Calculations on RbCs$_{2}$As in Fm$\bar{3}$m with r²SCAN yield a hole mass (harmonic mean over directions) of 0.957 m_e, an elastic constant C11 of 12.82 GPa, an elastic constant C12 of 12.84 GPa and an elastic constant C44 of 11.60 GPa.
Calculations on InGaAl3Sb5 in R3m with AK13 yield a hole mass (harmonic mean over directions) of 0.211 m_e.
Calculations on Ga3AlP2Sb2 in Amm2 with TASK yield a hole mass (harmonic mean over directions) of 0.187 m_e.
With r²SCAN, we obtain for InAl$_{2}$GaBAs$_{5}$ in Cm a hole mass (harmonic mean over directions) of 0.192 m_e, a highest zone-centre vibration of the computed cell of 585.8 cm⁻¹ and an energy of mixing from InAl2B2As5 and InAl2Ga2As5 in the Imm2 structure of 16.24 meV/atom.
With PBEsol, we obtain for Mg2Al3GaO8 in R-3m (remark: doubtful) a hole mass (harmonic mean over directions) of 2.163 m_e.
With rVV10, we obtain for CaGe$_{2}$Br$_{6}$ in R$\bar{3}$m (remark: doubtful) a hole mass (harmonic mean over directions) of 2.254 m_e.
With r²SCAN, we obtain for Na$_{2}$Ga$_{2}$S$_{3}$Se in C2 a hole mass (harmonic mean over directions) of 0.649 m_e.
Calculations on Zr$_{3}$PtS$_{4}$Se$_{2}$Te$_{2}$ in P1 with rev-vdW-DF2 (remark: doubtful: the gap is so narrow that the bands may be inverted) yield a hole mass (harmonic mean over directions) of 0.436 m_e.